At the AM05 level, B₄N₂AsP in No. 6 (at 3 GPa) shows a density of states within about 0.2 eV of the Fermi energy of 0.043 states/eV per atom.

According to optB88-vdW, Ca₃MgN in No. 221 has a density of states within about 0.2 eV of the Fermi energy of 0.710 states/eV per atom.

At the DFT-r2SCAN level, Ag2ZnPbTe4 in I-42m shows a density of states within about 0.2 eV of the Fermi energy of 0.309 states/eV per atom.

At the vdW-DF3-opt2 level, TiHfSb in No. 139 shows a density of states within about 0.2 eV of the Fermi energy of 1.012 states/eV per atom.

According to DFT (LDA), TiAu₄ in No. 87 (-1.5% uniaxial strain along [100]) has a density of states within about 0.2 eV of the Fermi energy of 0.717 states/eV per atom.

According to DFT (LDA), LaRu₂SiAs in No. 107 (at 4 GPa) has a density of states within about 0.2 eV of the Fermi energy of 0.439 states/eV per atom.

According to vdW-DF3-opt2, MoRu₂Ni₂ in No. 107 has a density of states within about 0.2 eV of the Fermi energy of 1.195 states/eV per atom.

At the HISS+SOC level, Pt₂B in No. 194 (+1.5% biaxial strain in the (0001) plane) shows a density of states within about 0.2 eV of the Fermi energy of 0.454 states/eV per atom, an elastic strain energy of 6.060 meV per atom and an average of the two in-plane principal stresses (tension taken as positive) of 5.133 GPa.

At the DFT-HSE06 level, Ti2Rh4SiGe in Cmmm shows a density of states within about 0.2 eV of the Fermi energy of 0.114 states/eV per atom.

According to MS-PBEl, TiW in Cmmm has a density of states within about 0.2 eV of the Fermi energy of 1.335 states/eV per atom and a mean Fermi speed of 4.159 10⁵ m/s.

At the HISS level, VAu₇ in No. 225 shows a density of states within about 0.2 eV of the Fermi energy of 0.285 states/eV per atom, a spin polarization near EF of -2.80 % and a largest local spin magnetic moment μ_spin of 2.691 μB.

According to DFT-r2SCAN, Mn₂CoSn in No. 216 (+2% biaxial strain in the (111) plane, other dimensions held) has a density of states within about 0.2 eV of the Fermi energy of 0.179 states/eV per atom, a mean Fermi speed of 9.373 10⁵ m/s, an elastic strain energy of 11.26 meV per atom and an average of the two in-plane principal stresses (tension taken as positive) of 5.816 GPa.

At the PBEsol+SOC level, Sr₂MnO₂Cl₂ in No. 139 (+1.6% uniaxial strain along [001]) shows a density of states within about 0.2 eV of the Fermi energy of 0.303 states/eV per atom, a largest local spin magnetic moment μ_spin of 4.073 μB and a maximum absolute site-resolved orbital moment m_orb of 0.008 μB.

At the HISS level, SrLaGe₄ in No. 119 shows a density of states within about 0.2 eV of the Fermi energy of 0.281 states/eV per atom.

According to DFT-PBEsol, Ti3Co2Cu in P4/mmm (+3% biaxial strain in the (001) plane, other dimensions held) has a density of states within about 0.2 eV of the Fermi energy of 1.196 states/eV per atom, a spin polarization near EF of 0.29 %, a largest local spin magnetic moment μ_spin of 0.493 μB, an elastic strain energy of 26.10 meV per atom and an average of the two in-plane principal stresses (tension taken as positive) of 9.995 GPa.

At the AM05 level, LuPd in No. 63 shows a density of states within about 0.2 eV of the Fermi energy of 0.619 states/eV per atom and a mean Fermi speed of 5.360 10⁵ m/s.